DFT results

BP (F-43m), 30° Shockley partial, Burgers vector 1/6⟨112⟩, line along ⟨110⟩, glide plane (111), core structure: shuffle set, without the glide set's core column, dipole array with cores 15 Å apart by r2SCAN (remark: not checked against measurements) -> minimum bond angle at the B core 102 degrees, maximum bond angle at the B core 119 degrees, lowest Voronoi volume change per atom with respect to the bulk, B core -4.8 %, max. ΔV/V_bulk of the atomic Voronoi cells at the B core 29.8 %
InAs (F-43m), Lomer edge dislocation, Burgers vector 1/2⟨110⟩, line along ⟨110⟩, glide plane (001), core structure: 5/7 ring, dipole array with cores 21 Å apart by r2SCAN (remark: not checked against measurements; the cell has little or no gap, so it may not be converged; the crystal between the cell's cores is strongly sheared) -> minimum bond angle at the In core 98 degrees, maximum bond angle at the In core 133 degrees